First-principles data

compound & case & method & remark & energy relative to 0.875 rutile TiO2 + 0.125 rutile GeO2 [meV per formula unit] \\
\hline
superlattice of alternating rutile TiO2 and GeO2 layers in the (100) orientation & 7:1 cation layers per repeat, no external stress & PBEsol & not checked against measurements & 1.5 \\